Simulation summary

Compound & Symmetry & System & lab value & Method & Remark & ΔEf [eV per atom] \\
\hline
hexagonal MgB2 & - & - & formation enthalpy = -13.3 kcal/mol (298 K) & PET-MAD-S 1.6 (machine-learned potential) & - & -0.2 \\
TaNbP2 & #44 & - & - & AM05 & doubtful: it includes the strain energy of another functional's geometry & -1.1 \\
YAl2N3 & #164 & - & - & DFT-PBE & - & -1.1 \\
K5Cl3Br2 & #12 & - & - & DFT-PBE & - & -1.9 \\
La2Zn6Sn3 & P-62m & - & - & PET-OMat-S (machine-learned potential) & - & -0.4 \\
PbGe3 & Cmcm & - & - & DFT-PBE & - & 0.1 \\
Au2O3 & Fdd2 & - & formation enthalpy = -13 kJ/mol & MACE-MPA-0+D3(BJ) (machine-learned potential) & - & -0.2 \\
claudetite (As2O3) & P21/c & - & formation enthalpy = -312.8 kcal/mol for As4O6, or -1.356 eV/atom (monoclinic, 298 K) & MACE-MPA-0+D3(BJ) (machine-learned potential) & - & -1.4 \\
Ge3CSi4O16 & C2 & - & - & DFT-PBEsol & doubtful: it includes the strain energy of another functional's geometry & -2.0 \\
ScTi3N4 & #221 & - & - & vdW-DF-cx & doubtful: it includes the strain energy of another functional's geometry & -2.0 \\
epsilon-FeSi & - & - & formation enthalpy = -19.2 kcal/mol (FeSi type) & optB88-vdW & doubtful: it includes the strain energy of another functional's geometry & -0.4 \\
SiGe4C7 & Cm & - & - & DFT-PBEsol & - & 0.8 \\
TiGeSi & #15 & - & - & DFT (LDA) & doubtful: it includes the strain energy of another functional's geometry & -0.6 \\
BaNi2As2 & #12 & - & - & DFT-PBEsol & - & -0.7 \\
BiNbTe4 & #31 & - & - & DFT-PBEsol & - & -0.2 \\
Lu2GaAlO6 & #12 & - & - & DFT (r2SCAN) & doubtful: it includes the strain energy of another functional's geometry & -3.3 \\
ZnCdGa4O8 & F-43m & - & - & revPBE & doubtful: it includes the strain energy of another functional's geometry & -1.5 \\
MoWV2O8 & #1 & - & - & vdW-DF2 & - & -2.6 \\
YCI & #12 & atomically thin sheet, 1L nanosheet & - & DFT-PBEsol & doubtful: it includes the strain energy of another functional's geometry & -1.0 \\
Ga3PAs2 & #44 & - & - & DFT-PBEsol & - & -0.3 \\
PbZnSeTe & #160 & - & - & DFT (LDA) & doubtful: it includes the strain energy of another functional's geometry & -0.2 \\
SnGeBi3SbTe8 & #8 & - & - & PBE+D3(BJ) & - & -0.2 \\
Zn2NCl & #156 & atomically thin sheet, 1L nanosheet & - & PET-OMAD-S+D3(BJ) (machine-learned potential) & - & -0.3 \\
CdZnS2 & #160 & - & - & DFT-PBE & - & -0.7 \\